Simulation summary

We ran r2SCAN+rVV10 on the band of the C-H stretch of CH3 bonded to N (the highest in wavenumber of 3 such; one mode per cell) at the reacting site after the step Hf(NEtMe)4 → Hf(NEtMe)3* + NEtMe* on bare β-Si3N4(0001) (1.5 nm² cell) (remark: not checked against measurements; the product may have lower forms) and found that its infrared intensity (per cell, field normal to the surface) is 0.5 km/mol.
When the band of the bend of OH bonded to Hf (3 modes per cell) on hydroxyl-terminated monoclinic HfO2(-111) with 2.3 terminal and 2.3 bridged OH per nm² (1.3 nm² supercell) is calculated with rev-vdW-DF2 (remark: not checked against measurements), the infrared intensity (per cell, field normal to the surface) is 74 km/mol.